Al4SbAs3 (space group P2_1, no. 4) by GGA-PBEsol -> polycrystalline transverse sound velocity 2.988 km s⁻¹, Debye temperature from elastic wave velocities 351.9 K
InAl4PAs4 (space group R3m, no. 160) by GGA-PBEsol -> polycrystalline transverse sound velocity 3.073 km s⁻¹, Debye temperature from elastic wave velocities 356.6 K
GaAl4As4P (space group I-4m2, no. 119) by GGA-PBEsol -> polycrystalline transverse sound velocity 3.309 km s⁻¹, Debye temperature from elastic wave velocities 389.0 K
FeGa2 (space group Fm-3m, no. 225) by r2SCAN meta-GGA (remark: not the ground state; doubtful) -> polycrystalline transverse sound velocity 2.491 km s⁻¹, Debye temperature from elastic wave velocities 338.9 K
MgHg2Te3 (space group Cmc2_1, no. 36) by GGA-PBEsol -> polycrystalline transverse sound velocity 1.379 km s⁻¹, Debye temperature from elastic wave velocities 142.4 K
CdZn3SeS2Te (space group Cm, no. 8) by GGA-PBEsol -> polycrystalline transverse sound velocity 2.119 km s⁻¹, Debye temperature from elastic wave velocities 247.4 K
Al8NP7 (space group P-4m2, no. 115) by GGA-PBEsol -> polycrystalline transverse sound velocity 4.489 km s⁻¹, Debye temperature from elastic wave velocities 559.5 K
MgRuGa (space group Pmmm, no. 47) by SG4 -> polycrystalline transverse sound velocity 2.964 km s⁻¹, Debye temperature from elastic wave velocities 376.0 K
Co6ZnGaSn4 (space group P6/mmm, no. 191) by GGA-PBEsol -> polycrystalline transverse sound velocity 2.468 km s⁻¹, Debye temperature from elastic wave velocities 329.2 K
PtAg5 (space group P-6m2, no. 187) by GGA-PBEsol -> polycrystalline transverse sound velocity 1.858 km s⁻¹, Debye temperature from elastic wave velocities 245.8 K
Mg2Zn2SnGeO8 (space group C2/m, no. 12) by MACE-MPA-0+D3(BJ) (machine-learned potential) -> polycrystalline transverse sound velocity 3.588 km s⁻¹, Debye temperature from elastic wave velocities 534.5 K
CoNi3Al8 (space group Pm-3m, no. 221) by EAM (force field) -> polycrystalline transverse sound velocity 2.841 km s⁻¹, Debye temperature from elastic wave velocities 386.6 K